Calculated properties

## Ga4 Mn1 [Im-3m, no. 229]
PBEsol results
remark: doubtful
density of states N(E) averaged over approximately E$_{F}$ ± 0.4 eV: 0.371 states/eV per atom